We ran r2SCAN meta-GGA on orthorhombic CuO<sub>6</sub>V<sub>2</sub> [Pbcn, no. 60] and found that its volume is 9.9 Å^3/atom.